Computed values

- monoclinic Ag5Te2Se (C2/c, monoclinic), (0 1 0) facet, 13.4-Å-thick slab: r2SCAN+D3(BJ)-ATM surface energy 0.4 J/m²
- tetragonal Hf2Cu2Ga (P4/mbm, tetragonal), Sn substitutional on Ga, substitution level 1/6: DFT (PBEsol) density of states within about 0.4 eV of the Fermi level 0.569 states/eV per atom